First-principles data

r2SCAN+rVV10 gives the etch step CH2F2(g) → CH2 (on 2 O) + 2 F (each on 1 Ti), with the surface's Ti-O and Ti-O parted (CH2F2 breaking its C-F bond) on unmodified anatase TiO₂(001) (1.28 nm² surface cell) (remark: the surface is metastable, as it has a lower form) a r(F-C) at the TS, bond broken of 1.77 Å and a lower limit of the imaginary vibrational frequency at the transition state of 544 cm⁻¹.